DFT results

conversion of adsorbed MoO2Br2 and adsorbed aluminum into adsorbed MoO2Br and adsorbed AlBr on Mo(321) by rev-vdW-DF2 (remark: this method missed its lab check; the barrier may be too low, as DFT didn't follow the whole path) => activation barrier from the separately adsorbed reactants 0.66 eV
the reaction Ru(chd)* + O* → Ru* + cyclo[CH(O)CH2CH2CHCHCH]* on Ru(10-15), chd: 1,3-cyclohexadiene by rev-vdW-DF2 (remark: this method missed its lab check; the barrier may be too low, as DFT didn't follow the whole path; the barrier may be far too high, as the path may not begin at the reactant's lowest pose; only an estimate, as no saddle converged) => activation barrier from the separately adsorbed reactants 1.80 eV